Si(100)-(2×1)-H with singly H-terminated dimer atoms, reaction Si-H* + InMe3 → Si-InMe2* + CH4 (ligand exchange on a hydrogen-ended surface), slab model with a 1.18 nm² lateral cell | transition-state theory on r²SCAN+rVV10 (remark: not checked against measurements) | log10 of the rate constant in s⁻¹ from the adsorbed state at 300 °C: 3.4 | log10 of the rate constant in s⁻¹ from the adsorbed state at 400 °C: 4.8